r2SCAN+rVV10 predicts that the reaction RuO4 → RuO3* + O* at a full inhibitor layer of butanal (bound by butanal → C4H7O* + ½ H2; 3.8 per nm²) on Ru (0001), bare (1.57 nm² surface unit cell) (remark: not checked against measurements; the inhibitors move aside, over an unknown barrier) has a reaction energy before product desorption, relative to the separated reactants of -3.69 eV.

transition-state theory on PBE0-D3(BJ) predicts that the gas-phase reaction Si(NHiPr)(NMe2)3 → SiH(NMe2)3 + HN=CMe2 (remark: not checked against measurements) has a log10 of the high-pressure-limit rate constant in s⁻¹ at 200 °C of -20.3, a log10 of the high-pressure-limit rate constant in s⁻¹ at 300 °C of -14.5 and a log10 of the high-pressure-limit rate constant in s⁻¹ at 400 °C of -10.4.

ωB97M-V//ωB97X-D3(BJ) gives the gas-phase dissociative electron attachment e⁻ + GaMe2(hfac) → GaMe2⁻ + hfac (hfac: hexafluoroacetylacetonato) (remark: not checked against measurements) a minimum energy thermochemically required for the reaction at 0 K of 3.91 eV.

rev-vdW-DF2 gives the WF4 adsorbate on W(110) (remark: this method missed its lab check on binding energies) a harmonic-oscillator adsorption free energy at 10 Pa, 200 °C of -2.97 eV, a harmonic-oscillator adsorption free energy at 10 Pa, 300 °C of -2.69 eV and a harmonic-oscillator adsorption free energy at 10 Pa, 400 °C of -2.42 eV.

LAK on r2SCAN geometries gives an O atom (bonded to 3 In; to 4 In without the defect; 2.74 Å from the defect) at interstitial H (charge -1; as a hydroxyl; nearest metals In at 2.4 Å, In at 2.5 Å, In at 2.6 Å, In at 2.9 Å and In at 3.1 Å) in amorphous In-Ga-Zn-O (In:Ga:Zn = 10:1:1) (remark: such values missed their lab check; a learned potential made the glass; it may ionize in a larger cell; metals trap two of the electrons, and in HSE06 such forms are almost never as stable as charge +1) a ¹⁷O quadrupole coupling constant (C_Q) of -2.86 MHz.

r2SCAN+rVV10 predicts that vacancy-compensated Ba-doped Pca2₁ HfO2, Ba on 9.38% of cation sites and vacancies on 4.69% of O sites (zero external stress, single Hf29Ba3O61 SQS cell, concerted ferroelectric switching by O migration across the cation layers via Pbcm) (remark: a more distorted form of the stress-free polar phase is lower; includes an atom's hop to another site) has a transition-state volume per cation of 33.90 Å3 and a calculated bandgap (at the transition state) of 3.82 eV.

rev-vdW-DF2//r2SCAN+rVV10 predicts that the reaction SiH3(NiPr2) → SiH3* + NiPr2* (dissociative adsorption) on bare Mo(110) facet (surface cell area 1.12 nm²) (remark: not checked against measurements) has an adsorption energy prior to reaction, negative for binding of -2.79 eV, an energy change on going from the separated reactants to the product of -2.90 eV and a reaction energy at the most stable site found, from separated reactants to product of -3.33 eV.

r2SCAN gives the nearest metal to an H on metal at an O vacancy holding one H (charge -1; with two electrons trapped on metals) in low-density a-InGaZnO4 model with ρ = 5.53 g·cm⁻³ (remark: such values missed their lab check; a learned potential made the glass; some sites may ionize in a larger cell; most sites include a lasting rearrangement of the glass; most sites are probably less stable than at charge +1) a mean absolute ⁶⁷Zn NQCC (C_Q) across 5 sites where that atom is Zn of 22.2 MHz, a minimum absolute nuclear quadrupole coupling constant C_Q of zinc-67 among 5 sites where that atom is zinc of 13.9 MHz, a maximum magnitude of the ⁶⁷Zn quadrupolar coupling constant C_Q over 5 sites where that atom is Zn of 37.3 MHz and a variability (1 SD) in the magnitude of the ⁶⁷Zn QCC (C_Q) across 5 Zn-occupied sites of 9.5 MHz.

DD-r2SCAN predicts that interstitial Pt in wurtzite GaN [P63mc] (net spin 1 μB at charge +1 and 0 μB at charge 0) (remark: such values missed their lab check) has an emission FWHM at 0 K for electron capture in charge state +1 of 0.40 eV and a 0 K emission peak width (FWHM) for capture of a VBM hole by the 0 charge state of 0.33 eV.

ωB97X-D3(BJ) predicts that gaseous SnMe(OMe)3⁺ (doublet, cation of: trimethoxo(methyl)tin) has a zero-point energy EZP of 4.333 eV.

CCSD(T)//ωB97X-D3(BJ) predicts that the gas-phase dissociative ionization e⁻ + Y(vinyl)Cl2 → YCl2⁺ + C2H3 + 2 e⁻ (remark: not checked against measurements) has a minimum energy thermochemically required for the reaction at 0 K of 10.17 eV.

RPBE gives W at the coincidence interface of Rh(111) with Ti-terminated TiN(111) (one solute atom per 1.00 nm², matched at 16:13 surface cells, rotated by 13.9°, TiN strained by -0.4% and -0.4%) (remark: the same calculation in r2SCAN missed its lab check; an idealized interface, with no sites tried inside the TiN; the conductor would break within itself first) a solute-induced change in the work of separation per solute atom in the Rice-Wang model, solute on the Rh side after fracture (negative = embrittling) of -0.49 eV.

r2SCAN-D4//PBE0-D3(BJ) predicts that the gas-phase reaction cyclo[CH(CH3)CH2CH2CH2CH2] → cyclo[C(CH3)CH2CH2CH2CH2] + H (remark: not checked against measurements) has a molar reaction enthalpy at 298 K of 365.4 kJ/mol.

RPBE ΔSCF on r2SCAN+rVV10 geometries gives a C atom (bonded to 3 C and Ru; one of 2 alike) of intact adsorbed Ru(EtCp)2 on O-covered Ir(111) (0.25 ML, fcc sites, 2×2) (0.98 nm⁻² coverage) (remark: not checked against measurements; partly dissociated, with a bond stretched by over 18%; the hole is probably overscreened in this small cell) a core-level C 1s binding-energy shift (relative to C bonded to 3 C and Ru in gaseous Ru(EtCp)2, after adding the adsorbate-free surface's work function) of 0.61 eV.

HSE06 ΔSCF on r2SCAN geometries predicts that the nearest metal to an H on metal at an O vacancy holding one H (charge +1) in amorphous In-Zn-O with In:Zn = 1:5 (remark: not checked against measurements; a learned potential made the glass; without the cell's charged background, about 0.2 eV higher per unit of positive charge; some sites include a lasting rearrangement of the glass) has an average Zn 2p chemical shift at 5 zinc sites from the mean zinc binding energy in the defect-free film of 0.31 eV, a ΔEB(Zn 2p) relative to the Zn average in the defect-free film (minimum of 5 Zn sites) of 0.03 eV and a shift in Zn 2p core-electron binding energy (ΔCEBE) from the Zn average of the film without defects, maximum of 5 zinc sites of 0.53 eV.

r2SCAN on r2SCAN+rVV10 geometries gives a C atom (in a molecule with no bond to the surface; bonded to 2 H, N and C; one of 2 alike) of intact adsorbed trimethyl(pyrrolidino)silane on amorphous SiO2 surface at a coverage of 4.1 OH per nm² (0.69 nm⁻² coverage) (remark: one small patch, and a learned potential made the glass; the surface is metastable, as it has a lower form; at best metastable, as a reacted form is lower) a Bader charge on C in the ground state of 0.29 e, a Bader charge of C with the core hole (hole charge included) of -0.75 e and an adsorbate Bader electron gain in the core-hole state (overstates charge transfer) of 0.06.

PBEsol on rescaled r2SCAN geometries gives one iodine atom captured by a single vacancy in rhodium (Rh) [Fm-3m] (iodine with 12 Rh in its first coordination shell) (remark: not checked against measurements; the small cell strains the interstitial, raising its energy) a binding energy of interstitial iodine to the vacancy excluding ZPE (positive for attraction) of 8.53 eV and a trapping energy of interstitial iodine at the vacancy (positive if trapping is favourable, including r2SCAN zero-point energy) of 8.55 eV.

vdW-DF2 gives CF2 adsorbed on bare Co(0001) (coverage 1.19 per nm², reacted: split into CF (on Co) and F (on Co), 1 C-F bond opened) (remark: the same calculation in r2SCAN+rVV10 missed its lab check; other products may be lower) a reactive adsorption energy relative to the gas-phase molecule (negative = exothermic) of -2.93 eV.

PBE0-D3(BJ)//ωB97X-D3(BJ) predicts that the gas-phase dissociative electron attachment e⁻ + InMeCl2 → InMeCl⁻ + Cl (remark: not checked against measurements) has a minimum energy thermochemically required for the reaction at 0 K of 1.87 eV.

ωB97M-V//ωB97X-D3(BJ) predicts that the gas-phase dissociative electron attachment e⁻ + GeMe(NMe2) → Ge(NMe2) + CH3⁻ (remark: not checked against measurements) has a minimum energy thermochemically required for the reaction at 0 K of 2.67 eV.

RPBE gives substitutional S on Ti sites at the (113) twin boundary of C54-TiSi2 (boundary solute density of one atom per 0.72 nm², a, b and c assigned from shortest to longest axis) (remark: not checked against measurements; the solute relaxes over 1 Å off that site) a lowest segregation energy, referenced to a substitutional site in bulk TiSi2 (negative values favour segregation) of -2.07 eV.

LAK gives MoCo2B4 [Immm] (r2SCAN-relaxed structure, a < b < c) an a-axis ρ₀λ figure of merit in the constant-mean-free-path approximation of 14.2 ×10⁻¹⁶ Ω m², a b-axis ρ₀λ figure of merit in the constant-mean-free-path approximation of 11.2 ×10⁻¹⁶ Ω m², a c-axis ρ₀λ figure of merit in the constant-mean-free-path approximation of 22.6 ×10⁻¹⁶ Ω m² and a ρλ product (constant mean free path, from the direction-averaged conductivity) of 14.7 ×10⁻¹⁶ Ω m².

LAK on r2SCAN geometries predicts that an O atom (bonded to 3 In and 1 Zn; 3.95 Å from the defect) at an O vacancy holding one H (charge +1; as H on metal; the missing O was bonded to 3 In and 1 Ga; nearest metals Ga at 2.1 Å, In at 2.2 Å, In at 2.3 Å, In at 2.6 Å and Zn at 3.6 Å) in amorphous In-Ga-Zn-O (In:Ga:Zn = 3:2:1) (remark: such values missed their lab check; a learned potential made the glass) has a ¹⁷O quadrupole coupling constant (C_Q) of 3.24 MHz.

HSE06 on r2SCAN geometries predicts that an O atom (bonded to 2 In and 2 Zn; 3.94 Å from the defect) at an O vacancy holding two H (charge +2; as one H on metal and a hydroxyl; the missing O was bonded to 4 In; nearest metals In at 2.0 Å, In at 2.1 Å, In at 2.4 Å, In at 2.6 Å and In at 3.5 Å) in amorphous In-Zn-O with In:Zn = 1:1 (remark: such values missed their lab check; a learned potential made the glass) has a ¹⁷O quadrupole coupling constant (C_Q) of -2.51 MHz.

ωB97M-V//ωB97X-D3(BJ) predicts that gas-phase BiS homolysis to Bi and S (remark: not checked against measurements) has a bond dissociation energy (BDE) at 0 K of 3.30 eV.

PBEsol + dilute-defect thermodynamics gives hafnium disilicide (HfSi2) [Cmcm] (0.2 at.% Hf-rich) (remark: the same calculation in r2SCAN missed its lab check on diffusion in compounds; a lower path may exist) an effective diffusion activation energy along [100] at 300 °C, Hf vacancy mechanism, sum of formation and migration energies of 8.20 eV, an effective activation energy for diffusion along a via the Si antisite-vacancy pair at 300 °C (formation + migration) of 10.22 eV, a Q_eff for a-axis diffusion via divacancies at 300 °C, E_f + Em of 5.07 eV and an Ea,eff(Hf_i, ∥a, 300 °C), formation plus migration of 5.66 eV.

LAK gives V_O in a TiN(001)/m-ZrO2(010)/TiN(001) stack (N = 9.2×10¹³ cm⁻², 2.0 Å from the electrode's outermost plane at interface 2, site with 1 Ti and 2 Zr bonds) (remark: one site in one model; includes a wider rearrangement of the stack; only its sign was checked against measurements) an electron barrier shift (positive for an increase in effective work function) of 0.12 eV.

r2SCAN+rVV10 gives one Zn atom on free-standing single-layer h-BN with a one-ring hole of six atoms, mono-H-terminated at its 6 rim atoms (adatom at its adsorption site, supercell with 72 sheet atoms) a HOMO level, with the atom-side vacuum level as zero of -6.11 eV and an absolute LUMO level on the vacuum scale, atom side of -1.37 eV.

r2SCAN gives the C54 TiSi2(001) / 7 atomic planes of N-terminated rock-salt TiN(111) / hcp Ru(0001) junction (listed from the bottom up, matched at 3:7:9 surface cells, strained by up to 2.7%, each crystal's close-packed rows turned from the last one's by 18° then 19°, with a the shortest axis and c the longest) (remark: this method missed its lab check; an idealized interface) a work of adhesion (between the lower TiSi2 and the TiN) of 2.70 J/m² and a work of adhesion per unit area of the upper Ru to the TiN of 2.65 J m⁻².

r2SCAN predicts that B on Al's site next to interstitial N in wurtzite AlN [P63mc] (charge +3, atom: Al with 4 N at 1.83 to 2.31 Å, 3.1 Å from the defect) has a ground-state Bader charge of Al of 2.37 e and a Δq_Bader(Al) relative to the pristine bulk of -0.03 e.

r2SCAN+rVV10 gives the reaction N-H* + HBpin → N-B(pin)* + H2 (HBpin = pinacolborane) on amorphous Si3N4 surface with 4.3 NH2 nm⁻² and 4.3 NH nm⁻² (1.16 nm² surface unit cell) (remark: one patch of a glass that a learned potential made; the slab has a lower form) a H-H separation at the saddle point (bond formed in the reaction) of 0.96 Å, a B–N separation at the saddle point for the bond that forms of 1.49 Å, a dTS(N–H) of the bond cleaved in the reaction of 1.33 Å, a dTS(B–H) of the bond cleaved in the reaction of 1.41 Å, a lower bound on the magnitude of the imaginary vibrational frequency at the transition state of 661 cm-1 and a zero-point correction to the TS energy referenced to the separated reactants of -0.07 eV.

r2SCAN predicts that Ca vacancy in CaSi [Cmcm] has a ΔV_rel, 96-site supercell of -1.8 Å3.